Computed values

Within LAK ΔSCF on r2SCAN geometries, an O atom (neighbours Zn at 1.86 Å (which has 4 O), Zn at 1.95 Å (4 O), Zn at 1.99 Å (4 O), In at 2.45 Å (4 O); 3.61 Å from the defect) at an O vacancy with one H 2.1 Å away (charge -1; as H on metal; the missing O was bonded to 3 In; the metals nearest to the vacant site are In at 1.8 Å, In at 2.1 Å, In at 2.5 Å, In at 3.7 Å and In at 3.7 Å) in amorphous indium gallium zinc oxide with an atomic ratio of In:Ga:Zn = 3:1:2 (remark: not checked against measurements; a learned potential made the glass; the structure isn't a minimum in HSE06; it may ionize in a larger cell; metals trap two of the electrons, and in HSE06 such forms are almost never as stable as charge +1; without the cell's charged background, about 0.2 eV higher per unit of positive charge) is found to have a core-level O 1s binding-energy shift (relative to its element's mean in the defect-free film) of -0.46 eV.
An O atom (in C3H5O2; bonded to C, and to Zr of the surface; one of 2 alike) of reacted EtCOOH (split into C3H5O2 (on Zr) and H (on O)) on bare (-111) surface of monoclinic ZrO2 (coverage 0.75 per nm²) was studied in HSE06 ΔSCF on r2SCAN+rVV10 geometries (remark: not checked against measurements; other products may be lower), where its core-level O 1s binding-energy shift (relative to O bonded to C in gaseous EtCOOH) equals -1.15 eV.
Within HSE06 ΔSCF on r2SCAN geometries, an O atom (neighbours Ga at 1.88 Å (which has 4 O), Ga at 1.88 Å (4 O), Zn at 1.95 Å (4 O)) in amorphous gallium-zinc oxide (1:2 Ga:Zn) (defect-free, quenched sample 5) (remark: not checked against measurements; a learned potential made the glass) is found to have a core-level O 1s binding-energy shift (relative to its element's mean in the defect-free film) of 0.16 eV.
An O atom (neighbours Zn at 1.94 Å (which has 4 O), Zn at 1.95 Å (3 O), Zn at 2.02 Å (4 O), Zn at 2.11 Å (4 O); 3.54 Å from the defect) at an O vacancy holding one H (charge -1; as H on metal; the missing O was bonded to 1 In and 3 Zn; nearest metals Zn at 1.9 Å, Zn at 2.0 Å, Zn at 2.1 Å, In at 2.6 Å and Zn at 3.1 Å) in amorphous indium-zinc oxide (1:5 In:Zn) was studied in LAK ΔSCF on r2SCAN geometries (remark: not checked against measurements; a learned potential made the glass; metals trap two of the electrons, and in HSE06 such forms are almost never as stable as charge +1; without the cell's charged background, about 0.2 eV higher per unit of positive charge), where its core-level O 1s binding-energy shift (relative to its element's mean in the defect-free film) equals -0.30 eV.
Within LAK ΔSCF on r2SCAN geometries, an O atom (neighbours Ga at 1.80 Å (which has 4 O), Ga at 1.84 Å (4 O), Ga at 2.10 Å (5 O); 2.5 Å from the defect) at an O vacancy (charge 0; the missing O was bonded to 4 Ga; nearest metals Ga at 1.2 Å, Ga at 1.7 Å, Ga at 2.2 Å, Ga at 2.5 Å and Ga at 3.5 Å) in amorphous Ga2O3 (remark: not checked against measurements; a learned potential made the glass) is found to have a core-level O 1s binding-energy shift (relative to its element's mean in the defect-free film) of -0.11 eV.
Within r2SCAN ΔSCF on HSE06 geometries, an O atom (bonded to 2 Si at 1.61 Å with an angle of 164°; 2.0 Å from the defect's centre; 4.1 Å into the amorphous SiO2 from the interface) at an O vacancy (charge 0; 4.4 Å into the amorphous SiO2 from the interface) in a stack of SiO2 on a 4H-SiC(11-20) substrate (remark: atoms' shifts narrowly missed their lab check; one small model of the interface) is found to have a core-level O 1s binding-energy shift (relative to the same atom without the defect) of -0.02 eV.
Within r2SCAN ΔSCF on HSE06 geometries, an O atom (bonded to 1 H at 1.05 Å, 1 Ga at 1.87 Å and 1 In at 2.14 Å; bonded to the added H; 5.9 Å into the amorphous In3GaZn2O8 from the interface) at interstitial H (charge +1; 6.2 Å into the amorphous In3GaZn2O8 from the interface) in a stack of amorphous In3GaZn2O8 capped with amorphous HfO2 (remark: atoms' shifts narrowly missed their lab check; one small model of the interface) is found to have a core-level O 1s binding-energy shift (relative to the same atom without the defect) of 1.27 eV.
Within LAK ΔSCF on r2SCAN geometries, an O atom (neighbours Ga at 1.84 Å (which has 4 O), Zn at 1.91 Å (4 O), Zn at 2.07 Å (4 O); 2.6 Å from the defect) at interstitial H (charge -1; as H on metal; nearest metals Zn at 1.6 Å, Zn at 1.8 Å, Ga at 2.5 Å, Zn at 3.1 Å and Zn at 3.3 Å) in amorphous indium gallium zinc oxide with an atomic ratio of In:Ga:Zn = 1:3:6 (remark: not checked against measurements; a learned potential made the glass; usually not the lowest form at this charge; without the cell's charged background, about 0.2 eV higher per unit of positive charge) is found to have a core-level O 1s binding-energy shift (relative to its element's mean in the defect-free film) of -0.47 eV.
Within r2SCAN ΔSCF, Ag on Ti's site in rutile TiO2 (P42/mnm) (charge -3, atom: O with 2 Ti at 1.82 to 1.85 Å and 1 Ag at 2.27 Å, 2.3 Å from the defect) (remark: such values missed their lab check) is found to have a core-level O 1s binding-energy shift (relative to the perfect crystal) of -0.30 eV, an initial-state part of the O 1s shift (relative to the perfect crystal) of -0.17 eV and a final-state (screening) part of the O 1s shift (relative to the perfect crystal) of -0.13 eV.
Within HSE06 ΔSCF, an O atom (bonded to 2 Si at 1.62 to 1.66 Å with an angle of 129°; 5.2 Å from the defect's centre; 0.8 Å into the amorphous SiO2 from the interface) at interstitial H (charge 0; spin moment 1 μB; 0.9 Å into the amorphous SiO2 from the interface) in a stack of SiO2/Si0.75Ge0.25(001) system with the in-plane lattice parameter fixed to that of Si (remark: atoms' shifts narrowly missed their lab check; one small model of the interface; the alloy is an ordered stand-in; the mean of any spin-split line) is found to have a core-level O 1s binding-energy shift (relative to the same atom without the defect) of -0.05 eV.
Within HSE06 ΔSCF on r2SCAN+rVV10 geometries, an O atom (bonded to H and C, and to La of the surface; donating an H bond to O) of intact adsorbed iPrOH on pristine (0001) facet of hexagonal-phase La2O3 (coverage 0.83 per nm²) (remark: not checked against measurements; a little less sure, as it converged slowly) is found to have a core-level O 1s binding-energy shift (relative to O bonded to H and C in gaseous iPrOH) of -1.78 eV.
An O atom (in H2O2Zr; bonded to H and Zr) of the adsorbed product of the step O-H* + O-Zr(OH)3* → (O)2Zr(OH)2* + H2O (earlier: ZrCl4 binds at O-H and loses Cl as HCl, then H2O replaces the grafted group's Cl with OH, releasing HCl (three times)) on OH-terminated m-HfO2(-111) (terminal OH: 2.3 nm⁻², bridging OH: 2.3 nm⁻²) (coverage 0.76 per nm²) was studied in HSE06 ΔSCF on r2SCAN+rVV10 geometries (remark: not checked against measurements; the product may have lower forms), where its core-level O 1s binding-energy shift (relative to O bonded to 2 H in gaseous H2O) equals -2.86 eV.
An O atom (bonded to 1 P at 1.63 Å and 1 Si at 1.64 Å with an angle of 135°; bonded to the added P; 5.6 Å into the amorphous SiO2 from the other interface) at a Si dangling bond (backed by three O) with P in place of the Si (charge 0; 5.9 Å into the amorphous SiO2 from the interface) in a stack of nitrided SiO2 on Si(001) was studied in HSE06 ΔSCF (remark: atoms' shifts narrowly missed their lab check; one small model of the interface), where its core-level O 1s binding-energy shift (relative to the mean line inside the amorphous SiO2 without the defect) equals 0.08 eV.
An O atom (in CO; bonded to C) of reacted CO2 (split into O (on Al) and CO (on Al)) on bare Al(111) (coverage 0.91 per nm²) was studied in PBEsol ΔSCF on r2SCAN+rVV10 geometries (remark: not checked against measurements; other products may be lower), where its core-level O 1s binding-energy shift (relative to O bonded to C in gaseous CO2, after adding the adsorbate-free surface's work function) equals -4.68 eV.
An O atom (bonded to 1 Zr at 2.07 Å and 2 Hf at 2.17 to 2.19 Å; 4.1 Å from the defect's centre; 4.3 Å into the amorphous Hf0.5Zr0.5O2 from the SiO2/Hf0.5Zr0.5O2 interface nearest the channel's upper face) at interstitial H (charge -1; 4.7 Å into the amorphous Hf0.5Zr0.5O2 from the SiO2/Hf0.5Zr0.5O2 interface nearest the channel's lower face) in a stack of Hf0.5Zr0.5O2/SiO2/(001) Si heterostructure was studied in PBEsol ΔSCF on HSE06 geometries (remark: atoms' shifts narrowly missed their lab check; one small model of the interface; includes this model's interface dipole), where its core-level O 1s binding-energy shift (relative to the mean line inside the amorphous SiO2 on the channel's upper face without the defect) equals -1.78 eV, its initial-state part of the O 1s shift (relative to the mean line inside the amorphous SiO2 on the channel's upper face without the defect) equals -0.31 eV and its final-state (screening) part of the O 1s shift (relative to the mean line inside the amorphous SiO2 on the channel's upper face without the defect) equals -1.47 eV.
Within LAK ΔSCF on r2SCAN geometries, an O atom (neighbours Ga at 1.93 Å (which has 4 O), Zn at 1.94 Å (4 O), Ga at 2.00 Å (3 O), Zn at 2.07 Å (4 O); 1.7 Å from the defect) at an O vacancy (charge 0; the missing O was bonded to 2 Ga and 1 Zn; nearest metals Ga at 1.4 Å, Zn at 1.8 Å, Ga at 2.0 Å, Zn at 3.1 Å and Zn at 3.2 Å) in amorphous gallium-zinc oxide (1:1 Ga:Zn) (remark: not checked against measurements; a learned potential made the glass) is found to have a core-level O 1s binding-energy shift (relative to its element's mean in the defect-free film) of 0.24 eV.
Within PBEsol ΔSCF on HSE06 geometries, an O atom (bonded to 1 P at 1.66 Å and 1 Si at 1.68 Å with an angle of 148°; bonded to the added P; at the interface) at a Si dangling bond (backed by two Si and one O) with P in place of the Si (charge 0; 0.4 Å into the Si from the interface) in a stack of HfO2 film on the Si(001) substrate (remark: atoms' shifts narrowly missed their lab check; one small model of the interface) is found to have a core-level O 1s binding-energy shift (relative to the same atom without the defect) of 0.13 eV, an initial-state part of the O 1s shift (relative to the same atom without the defect) of 0.35 eV and a final-state (screening) part of the O 1s shift (relative to the same atom without the defect) of -0.22 eV.
Within r2SCAN ΔSCF on HSE06 geometries, an O atom (bonded to 1 Si at 1.61 Å and 2 Hf at 2.20 to 2.21 Å; 2.4 Å from the defect's centre; 0.1 Å into the amorphous SiO2 from the interface) at an O vacancy (charge 0; 0.7 Å into the monoclinic HfO2 from the interface) in a stack of monoclinic HfO2(001) on amorphous SiO2 (remark: atoms' shifts narrowly missed their lab check; one small model of the interface; includes this model's interface dipole) is found to have a core-level O 1s binding-energy shift (relative to the mean line inside the monoclinic HfO2 without the defect) of 0.96 eV.
Within LAK ΔSCF on r2SCAN geometries, an O atom (neighbours Zn at 1.86 Å (which has 4 O), Zn at 1.93 Å (4 O), In at 2.08 Å (4 O); 2.63 Å from the defect) at an O vacancy holding one H (charge -1; as H on metal; the missing O was bonded to 1 In, 1 Ga and 1 Zn; nearest metals Ga at 1.6 Å, Zn at 1.7 Å, In at 2.5 Å, Zn at 3.2 Å and Ga at 3.2 Å) in amorphous indium gallium zinc oxide with an atomic ratio of In:Ga:Zn = 1:2:1 (remark: not checked against measurements; a learned potential made the glass; metals trap two of the electrons, and in HSE06 such forms are almost never as stable as charge +1; without the cell's charged background, about 0.2 eV higher per unit of positive charge) is found to have a core-level O 1s binding-energy shift (relative to its element's mean in the defect-free film) of -0.61 eV.
Sc on Mg's site next to a vacancy of Mg in MgO (Fm-3m) (charge -1, atom: O with 5 Mg at 1.98 to 2.05 Å, 2.2 Å from the defect) was studied in HSE06 ΔSCF on r2SCAN geometries (remark: such values missed their lab check), where its core-level O 1s binding-energy shift (relative to the perfect crystal) equals -1.13 eV.
An O atom (of a hydroxyl; neighbours Zn at 1.98 Å (which has 4 O), In at 2.23 Å (6 O), In at 2.27 Å (6 O); H at 0.969 Å; 0.97 Å from the defect) at an O vacancy holding two H (charge +2; as one H on metal and a hydroxyl; the missing O was bonded to 3 In and 1 Zn; nearest metals In at 2.1 Å, In at 2.1 Å, In at 2.6 Å, Zn at 2.9 Å and In at 3.2 Å) in amorphous In-Zn oxide (In:Zn = 2:1) was studied in r2SCAN ΔSCF (remark: a learned potential made the glass; without the cell's charged background, about 0.2 eV higher per unit of positive charge), where its core-level O 1s binding-energy shift (relative to its element's mean in the defect-free film) equals 2.04 eV.
An O atom (bonded to 3 Al at 1.77 to 1.87 Å; 2.5 Å from the defect's centre; 2.7 Å into the amorphous Al2O3 from the interface) at an O vacancy (charge 0; 3.3 Å into the amorphous Al2O3 from the interface) in a stack of amorphous In3GaZn2O8 capped with amorphous Al2O3 was studied in HSE06 ΔSCF (remark: atoms' shifts narrowly missed their lab check; one small model of the interface), where its core-level O 1s binding-energy shift (relative to the mean line inside the amorphous Al2O3 without the defect) equals 0.08 eV.
Within HSE06 ΔSCF, an O atom (bonded to 3 Si at 1.78 to 1.90 Å; 2.3 Å from the defect's centre; 1.8 Å into the amorphous SiO2 from the Si0.75Ge0.25/SiO2 interface at the channel's upper face) at a Si dangling bond (backed by one Ge, one O and one Si) with added O (charge +1; 0.2 Å into the Si0.75Ge0.25 from the Si0.75Ge0.25/SiO2 interface at the channel's upper face) in a stack of HfO2/SiO2 on Si0.75Ge0.25(001) strained to Si (remark: atoms' shifts narrowly missed their lab check; one small model of the interface; the alloy is an ordered stand-in; the defect has rebonded away from its first site) is found to have a core-level O 1s binding-energy shift (relative to the mean line inside the amorphous SiO2 on the channel's upper face without the defect) of 1.72 eV.
An O atom (neighbours Ga at 1.83 Å (which has 4 O), Ga at 1.90 Å (4 O), Zn at 2.00 Å (4 O); 2.4 Å from the defect) at an O vacancy (charge +2; the missing O was bonded to 2 Ga and 1 Zn; nearest metals Ga at 2.3 Å, Zn at 2.4 Å, Ga at 2.6 Å, Ga at 3.5 Å and Ga at 3.6 Å) in amorphous indium gallium zinc oxide with an atomic ratio of In:Ga:Zn = 1:4:1 was studied in LAK ΔSCF on r2SCAN geometries (remark: not checked against measurements; a learned potential made the glass; without the cell's charged background, about 0.2 eV higher per unit of positive charge), where its core-level O 1s binding-energy shift (relative to its element's mean in the defect-free film) equals 0.66 eV.
An O atom (of a hydroxyl; neighbours Zn at 1.98 Å (which has 4 O), Ga at 2.04 Å (5 O); H at 0.970 Å; 0.97 Å from the defect) at interstitial H (charge -1; as a hydroxyl; nearest metals Zn at 2.4 Å, Zn at 2.4 Å, Zn at 2.5 Å, Ga at 2.6 Å and Zn at 2.8 Å) in amorphous Ga-Zn oxide (Ga:Zn = 1:5) was studied in LAK ΔSCF on r2SCAN geometries (remark: a learned potential made the glass; metals trap two of the electrons, and in HSE06 such forms are almost never as stable as charge +1; without the cell's charged background, about 0.2 eV higher per unit of positive charge), where its core-level O 1s binding-energy shift (relative to its element's mean in the defect-free film) equals 1.15 eV.
The O atom (of those within 4 Å) whose 1s level changes most at an O vacancy (charge +2) in low-density non-crystalline InGaZnO4 (mass density 5.24 g/cm³) was studied in LAK ΔSCF on r2SCAN geometries (remark: not checked against measurements; a learned potential made the glass; without the cell's charged background, about 0.2 eV higher per unit of positive charge; some sites aren't minima in HSE06; most sites include a lasting rearrangement of the glass), where its core-level O 1s binding-energy shift (relative to its element's mean in the defect-free film, mean over the 4 sites where it's bonded to 2 In and 1 Zn) equals -0.20 eV.
Within HSE06 ΔSCF, an O atom (bonded to 1 H at 0.96 Å, 1 Si at 1.71 Å and 1 Al at 1.83 Å; bonded to the added H; 0.4 Å into the amorphous Al2O3 from the interface) at an O vacancy with added 2 H (charge +2; 0.4 Å into the amorphous Al2O3 from the interface) in a stack of amorphous Al2O3 on amorphous SiO2 (remark: atoms' shifts narrowly missed their lab check; one small model of the interface; includes a wider rearrangement of the stack) is found to have a core-level O 1s binding-energy shift (relative to the same atom without the defect) of 2.86 eV.
An O atom (bonded to 3 Al at 1.78 to 1.87 Å; 2.9 Å from the defect's centre; 2.3 Å into the amorphous Al2O3 from the interface) at a Ga dangling bond (backed by two As and one O) with added OH (charge 0; 0.2 Å into the amorphous Al2O3 from the interface) in a stack of Al2O3 on cation-terminated In0.5Ga0.5As(001) was studied in PBEsol ΔSCF on HSE06 geometries (remark: atoms' shifts narrowly missed their lab check; one small model of the interface; the alloy is an ordered stand-in), where its core-level O 1s binding-energy shift (relative to the same atom without the defect) equals 0.15 eV, its initial-state part of the O 1s shift (relative to the same atom without the defect) equals 0.23 eV and its final-state (screening) part of the O 1s shift (relative to the same atom without the defect) equals -0.08 eV.
An O atom (neighbours Ga at 1.90 Å (which has 4 O), In at 2.11 Å (5 O), In at 2.21 Å (6 O), Zn at 2.25 Å (5 O); 3.72 Å from the defect) at an O vacancy (charge 0; the missing O was bonded to 2 In, 1 Ga and 1 Zn; nearest metals Ga at 2.2 Å, Zn at 2.2 Å, In at 2.3 Å, In at 2.6 Å and In at 3.0 Å) in amorphous indium gallium zinc oxide with an atomic ratio of In:Ga:Zn = 2:1:1 was studied in r2SCAN ΔSCF (remark: not checked against measurements; a learned potential made the glass; includes a lasting rearrangement of the glass), where its core-level O 1s binding-energy shift (relative to its element's mean in the defect-free film) equals 0.66 eV.
An O atom (bonded to 1 H at 1.04 Å and 2 Ga at 1.84 to 1.98 Å; bonded to the added H; 4.6 Å into the amorphous InGaZnO4 from the interface) at a Ga vacancy with added 3 H (charge 0; 3.0 Å into the amorphous InGaZnO4 from the interface) in a stack of amorphous SiO2 on amorphous InGaZnO4 was studied in HSE06 ΔSCF (remark: atoms' shifts narrowly missed their lab check; one small model of the interface; includes a wider rearrangement of the stack; an unsure alignment; atoms move off their sites), where its core-level O 1s binding-energy shift (relative to the same atom without the defect) equals 0.09 eV.
Within r2SCAN ΔSCF on r2SCAN+rVV10 geometries, an O atom (in C3H7O; bonded to C, and to 3 Ti of the surface) of reacted iPrOH (split into C3H7O (on Ti) and H (on Ti)) on pristine titanium (0001) substrate (coverage 0.84 per nm²) (remark: not checked against measurements; other products may be lower) is found to have a core-level O 1s binding-energy shift (relative to O bonded to H and C in gaseous iPrOH, after adding the adsorbate-free surface's work function) of -1.71 eV, an initial-state part of the O 1s shift (relative to O bonded to H and C in gaseous iPrOH, after adding the adsorbate-free surface's work function) of 2.23 eV and a final-state (screening) part of the O 1s shift (relative to O bonded to H and C in gaseous iPrOH, after adding the adsorbate-free surface's work function) of -3.94 eV.
Within PBEsol ΔSCF on HSE06 geometries, an O atom (bonded to 1 Si at 1.66 Å, 1 Ga at 1.89 Å and 1 Zn at 1.99 Å; bonded to the added Si; 4.6 Å into the amorphous InGaZnO4 from the interface) at Si on Ga's site with added H (charge +2; 2.6 Å into the amorphous InGaZnO4 from the interface) in a stack of amorphous InGaZnO4 capped with amorphous HfO2 (remark: atoms' shifts narrowly missed their lab check; one small model of the interface; includes a wider rearrangement of the stack) is found to have a core-level O 1s binding-energy shift (relative to the same atom without the defect) of 1.66 eV, an initial-state part of the O 1s shift (relative to the same atom without the defect) of 1.05 eV and a final-state (screening) part of the O 1s shift (relative to the same atom without the defect) of 0.61 eV.